Simulation summary

r2SCAN+rVV10 predicts that AlSe2 (C2/m, no. 12) has a hole mass (along b) of 0.21 m_e, a hole mass (along a) of 1.9 m_e and a hole mass (normal to the ab plane) of 3.5 m_e.
r2SCAN gives Cs2SnTe3O12 (R-3m, no. 166) a hole mass (in the ab plane) of 4.7 m_e and a hole mass (along c) of 2.3 m_e.